With HSE, we obtain for V_Si near the interface of Si$_{0.5}$Ge$_{0.5}$ grown pseudomorphically on Si(001) (2.0 Å deep on the Si side of interface 1, 4 Si bonds at the site) (remark: one site in one model; a nearby site is lower; a lower state of another sort isn't counted; this method missed its lab check) a transition level above valence band of Si0.5Ge0.5 (0/-2) of 0.21 eV, a transition level below conduction band of Si0.5Ge0.5 (0/-2) of 0.53 eV, a transition level above valence band of Si (0/-2) of 0.72 eV and a transition level below conduction band of Si (0/-2) of 0.41 eV.
With r²SCAN, we obtain for an unsaturated bond on three-coordinate Si (nearest neighbors Ge, O and Si) near the boundary between SiO$_2$ and the (001) face of Si$_{0.5}$Ge$_{0.5}$ strained to the lattice parameter of Si (0.7 angstroms inside the Si$_{0.5}$Ge$_{0.5}$ from interface 2) (remark: one site in one model; one charge is only metastable; the same calculation in HSE06 failed its lab check on Si and SiC) a transition level above valence band of Si0.5Ge0.5 (+1/0) of -0.12 eV and a transition level above valence band of Si0.5Ge0.5 (0/-1) of 0.64 eV.